DFT results

formula; space group; case; functional; remark; highest optical phonon frequency at Γ [1/cm]
Sn2GePb; P-6m2, No. 187; -; PET-OMAD-S (machine-learned potential); without LO-TO splitting; 202
sodium molybdenum tungsten selenide NaMoW2Se3; P2_1/m, No. 11; -; SevenNet-0 (machine-learned potential); without LO-TO splitting; 224
Cs2SiF2Br2Cl2; Fmmm; -; PET-MAD-S 1.6 (machine-learned potential); without LO-TO splitting; 844
MnCo5Tl6 intermetallic; Cmmm, No. 65; -; PET-OMat-S (machine-learned potential); without LO-TO splitting; 183
C7H6N4S; P-1, No. 2; under 0.5 GPa pressure; r2SCAN+D3(BJ); without LO-TO splitting; 3152
MgSn3 intermetallic; Pm-3m, No. 221; -; r²SCAN; without LO-TO splitting; 139
Mg3CdHf4Ni6 intermetallic; Pm, No. 6; -; PET-OMat-S (machine-learned potential); without LO-TO splitting; 307
Hf3NbCN3; Amm2; -; PET-OMat-S (machine-learned potential); without LO-TO splitting; 634